Al1 Pt2 Sc3 (Immm); r2SCAN meta-GGA; DOS within ~0.2 eV of E_F: 0.612 states/eV per atom
NaCd2GaSe4 (I-4); PET-OMat-S (machine-learned potential); B_0: 38 GPa
In2 O6 Si1 Zn1 (R3); HSE06 hybrid DFT; theoretical E_g: 3.65 eV
Ca3 Na3 P2 Sb1 (P-62m), in the unit cell of Na3Sr3P2Sb; DFT (PBEsol) (remark: without LO-TO splitting); highest phonon wavenumber at q = 0 (without LO–TO splitting): 219 cm-1
Ba1 Cr1 O6 Sr1 Ta1 (F-43m); r2SCAN meta-GGA (remark: not the ground state); ΔH_f: -3.13 eV/atom
Al2 Sr1 Zn2 (P4/mmm); DFT (PBEsol); room-temperature resistivity: 11.2 uOhm cm
C2 N1 Nb1 Zr2 (I4/mmm); DFT (PBEsol); theoretical E_g: 0.00 eV
MgCd5S2Te4 (P3m1), at 3 GPa; HSE06 hybrid DFT (remark: without LO-TO splitting); highest phonon wavenumber at q = 0 (without LO–TO splitting): 389 cm-1
NaZnSeH (R-3m), +1.5% biaxial strain in the (11-20) plane; r2SCAN meta-GGA; wavenumber of the lowest-lying optical phonon at the Brillouin zone centre (negative if imaginary): 47.17 cm-1; ε_∞ (isotropic average): 4.579; direction-averaged n(0): 2.140
V6Sn2O (P-3m1); r2SCAN meta-GGA; phonon-limited basal-plane resistivity at 300 K: 98.99 uOhm cm; e-ph resistivity at 300 K (I ∥ c): 51.70 uOhm cm; e-ph coupling constant: 0.487; conduction-electron mean free path at 300 K: 3.090 nm
C4 Mo2 Si1 Ta1 (P3m1); DFT-LDA; DOS within ~0.2 eV of E_F: 0.127 states/eV per atom
Ag1 In1 Mg2 Se4 (I-42m), (100)-plane biaxial strain: -1.5%; PET-OMat-S (machine-learned potential) (remark: without LO-TO splitting); highest phonon wavenumber at q = 0 (without LO–TO splitting): 273 cm-1
Hf1 Si2 W1 (Imm2); r2SCAN+D3(BJ)-ATM+SOC; DOS within ~0.2 eV of E_F: 0.348 states/eV per atom; mean Fermi speed: 5.180 10⁵ m/s
Hg1 Pb4 S3 Se2 (I4mm); r2SCAN+SOC; DOS within ~0.2 eV of E_F: 0.050 states/eV per atom
Mo3 Ta1 W1 (I4mm); DFT (PBEsol); room-temperature resistivity: 4.6 uOhm cm
H6 Ni1 Sr1 (R-3m); AM05; wavenumber of the lowest-lying optical phonon at the Brillouin zone centre (negative if imaginary): 105.3 cm-1; ε_∞ (isotropic average): 5.665; direction-averaged n(0): 2.380; optical anisotropy Δn (n_e − n_o): 0.139
Si7 Sn1 (Amm2), +0.75% uniaxial strain parallel to [001]; PET-MAD-S 1.6 (machine-learned potential); atomic volume: 21.9 Å³/atom
La4 O12 Ti3 (R-3), (0001)-plane biaxial strain: +2.25%; r2SCAN meta-GGA; wavenumber of the lowest-lying optical phonon at the Brillouin zone centre (negative if imaginary): 66.22 cm-1; ε_∞ (isotropic average): 5.492; direction-averaged n(0): 2.343; optical anisotropy Δn (n_e − n_o): -0.181
N1 Pd1 Zr2 (R-3m); r2SCAN+rVV10; DOS within ~0.2 eV of E_F: 0.683 states/eV per atom; mean Fermi speed: 3.321 10⁵ m/s
Cd6 S4 Se1 Te1 (Cm); HSE06 hybrid DFT (remark: doubtful: it includes the strain energy of another functional's geometry); E_mix (ref. Cd3S2Se and Cd3S2Te, both Cmc21): 2.557 meV per atom
AuPdSn (P4/nmm); HSE06 hybrid DFT; theoretical E_g: 0.00 eV
LiTaIrIn (F-43m); DFT (PBEsol); ΔH_f: -0.42 eV/atom
Sn1 Ta1 (I4/mmm); r2SCAN meta-GGA; basal-plane ρλ: 12.16 10⁻¹⁶ Ω m²; c-axis resistivity–mean free path product: 25.50 10⁻¹⁶ Ω m²
Au1 H4 N1 S4 W1 (I-4), in the unit cell of AgH4WNS4; HSE06+D3(BJ); theoretical minimum direct energy gap: 2.495 eV
Cu1 Ga3 P2 Se2 (P-4m2); DFT (PBEsol) (remark: without LO-TO splitting); highest phonon wavenumber at q = 0 (without LO–TO splitting): 364 cm-1
Al2 Pt5 Y1 (I4/mmm); DFT (PBEsol); ΔH_f: -1.07 eV/atom
Al1 Si1 Te3 (P-31m); rVV10; ΔH_f: -0.22 eV/atom
Hf1 Si4 Ti2 W1 (Pmm2); HSE06 hybrid DFT; DOS within ~0.2 eV of E_F: 0.367 states/eV per atom
Cu2 Mo1 Ti3 (P4/mmm); HSEsol; theoretical E_g: 0.00 eV
Ge1 Si7 W4 (Imm2); DFT (PBEsol); DOS within ~0.4 eV of E_F: 0.145 states/eV per atom; G_Hill: 194.1 GPa; isotropic Young's modulus in the Voigt–Reuss–Hill (VRH) scheme: 453.2 GPa; maximum zone-centre phonon frequency ω_max of the modelled cell: 434.9 cm-1; E_mix (ref. WSi2 and WGe2, both I4/mmm): 9.753 meV per atom; Poisson's ratio from the Hill-averaged bulk and shear moduli: 0.167
LaPdSb (F-43m); PET-OMat-S (machine-learned potential); G_Hill: 35.26 GPa; isotropic Young's modulus in the Voigt–Reuss–Hill (VRH) scheme: 91.46 GPa; second-order elastic constant C11: 134.3 GPa; second-order elastic constant C12: 45.47 GPa; second-order elastic constant C44: 30.21 GPa; Poisson's ratio from the Hill-averaged bulk and shear moduli: 0.297
Ba1 La2 Te5 Zn1 (I4/mcm); r2SCAN+D4; theoretical minimum direct energy gap: 0.563 eV